orthorhombic ordered MgGe0.5Si0.5N2 [Pmn21, No. 31], point defect Bi_{Si}, 1 in every 4 substituted by CAM-B3LYP (remark: doubtful) → computed widest gap near the Fermi level 3.815 eV
HNiOF [R3m], Pd substituting for Ni, 1 in 7 by PBEsol+SOC (remark: doubtful: the run may have ended in a false, metastable or unconverged electronic or spin state) → net spin moment of the cell 9.994 μB
orthorhombic Co7Rh [Imm2, No. 44] by PBEsol+DMFT → computed band gap 0.00 eV
tetragonal Ag2ZnSiTe4 [I-42m, No. 121], neutral point defect V_{Ag}, 32-atom supercell, elemental reference states by HSE06 (remark: doubtful: it includes the strain energy of another functional's geometry) → formation energy 0.82 eV